First-principles data

| Formula | Case | Functional | Remark | Result |
|---|---|---|---|---|
| interstitial H in amorphous In2O3 (in cells of 150 atoms) | 150-atom sample no. 4, Fermi level at the conduction band minimum, against ½H2 | DD-PBE0 | a learned potential made the glass; not checked against measurements | defect formation energy at the lowest-energy site, q = +1 -1.49 eV; most-stable-site formation energy (charge -1, only hydridic H counted at -1) 1.13 eV |
| H interstitial in amorphous In-Ga-Zn-O (In:Ga:Zn = 4:1:1) | E_F at CBM, ½H2 as reference state, 174-atom structure no. 4 | HISS | a learned potential made the glass; not checked against measurements | E_form at the most stable site (OH beside 2 trapped e⁻, q = -1) -0.14 eV |